According to rev-vdW-DF2, trigonal TiSn2S6 (P-31m, no. 162) has a formation energy of -0.75 eV/atom.
According to evGW@r2SCAN, tetragonal xenon tetrafluoride (XeF4) (I4/m, no. 87) (at 8 gigapascals) has a calculated band gap of 7.56 eV.